First-principles data

Crystal & System & Functional & Remark & Height of the fluorine atom over the uppermost atoms of the pristine surface [angstrom] & F–Si NN distance [angstrom] & F–Mo NN distance [angstrom] & Distance from F to its nearest F neighbor in the adlayer [angstrom] & AIM atomic charge q_F [e] \\
\hline
saddle point for F diffusing into the Si-terminated tetragonal MoSi$_{2}$(112) surface & 9.7 F/nm² (8/cell), weakest-bound adatom, surface ↔ subsurface (≤ 2.15 Å deep), most stable site of each, rest on the surface & rev-vdW-DF2 & a whole plane shifted sideways, so it may depend on the slab's size & -2.31 & 1.79 & 2.09 & 3.90 & -0.94 \\